First-principles data

Nd6TaO12 (P-1) by r2SCAN meta-GGA (remark: 4f moments left out) -> largest atomic magnetic moment 0.43 μ_B
Fe5Ir4 (I4/mmm) by r2SCAN meta-GGA -> largest atomic magnetic moment 3.33 μ_B, volume magnetization μ0M 0.32 T, absolute spin polarisation at the Fermi level 6 %, E(lowest non-FM order) − E(FM) -28 meV per magnetic atom
ZrFe4Si2 (Pnnm) by r2SCAN meta-GGA -> largest atomic magnetic moment 2.58 μ_B, volume magnetization μ0M 1.15 T, absolute spin polarisation at the Fermi level 4 %, E(lowest non-FM order) − E(FM) 4 meV per magnetic atom
Ca2LuRuO6 (P21/c) by r2SCAN meta-GGA -> largest atomic magnetic moment 1.59 μ_B, volume magnetization μ0M 0.00 T, E(lowest non-FM order) − E(FM) -27 meV per magnetic atom